Calculated properties

PbZnTe$_2$ [P$\bar{4}$m2] by r2SCAN → calculated band gap 0.41 eV
ordered Si$_{0.5}$Ge$_{0.5}$ [P$\bar{3}$m1] by r2SCAN → calculated band gap 0.39 eV; vs measured: Si0.5Ge0.5 (alloy, amorphous): optical gap = 1.43 eV (film, hydrogenated a-Si,Ge:H, about 50 at.% Ge, magnetron sputtered, Tauc plot)
Cs2MoOBr5 [I4mm] by LDA → calculated band gap 0.32 eV
Cs$_2$H$_2$STe [Pm] by DD-r²SCANH → calculated band gap 5.11 eV
NiInAs [P4/nmm] by HSE06 → calculated band gap 0.00 eV
SnPtS$_4$ [P$\bar{3}$m1], [1$\bar{1}$00] axis strained by +4.5%, remaining dimensions unchanged by HSE06+D3(BJ) → calculated band gap 1.31 eV
ScBiSb$_2$Te$_6$ [R3m] by HSE06 → calculated band gap 0.82 eV
ZrNi$_2$Si$_2$ [I4/mmm], -1.2% isotropic strain within the (001) plane by WC → calculated band gap 0.00 eV
CaZnAl4 [F-43m] by HSE06 → calculated band gap 0.00 eV
MgSc$_2$SeS$_2$Te [P1] by TASK → calculated band gap 2.58 eV
Sc$_2$Ru$_3$Ir [R$\bar{3}$m] by HSE06 → calculated band gap 0.00 eV
rhombohedral BaTiO$_3$, uniaxial strain ∥ [1$\bar{1}$00]: -1.6% by LDA → calculated band gap 2.08 eV; vs measured: BaTiO3 (P4mm): band gap = 3.3 eV (n-type)